{"formula": "monoclinic Sc6As2SeS", "sg": "Pm, no. 6", "xc": "HSE06 hybrid DFT", "remark": "doubtful: it includes the strain energy of another functional's geometry", "energy of mixing from Sc3AsSe and Sc3AsS in the P21/m structure [meV/atom]": 4.491}